compound & case & theory & result \\
\hline
co-substituted antipolar Pbca-Hf0.5Zr0.5O2 with Nb at a cation fraction of 6.25% and N at an anion fraction of 3.12% & fully relaxed, single Hf15Zr15Nb2O62N2 SQS & r2SCAN+rVV10 & average QTAIM atomic charge of Nb 2.79 e; average QTAIM atomic charge of Hf 2.73 e; average QTAIM atomic charge of Zr 2.68 e; average QTAIM atomic charge of N -1.58 e; average QTAIM atomic charge of O -1.35 e \\
polar orthorhombic HfO2 (space group Pca2_1) with 3.12% of the cations replaced by Nb and 1.56% of the anions replaced by N & fully relaxed, single Hf31NbO63N SQS & r2SCAN+rVV10 & average QTAIM atomic charge of Nb 2.78 e; average QTAIM atomic charge of Hf 2.73 e; average QTAIM atomic charge of O -1.36 e; average QTAIM atomic charge of N -1.59 e \\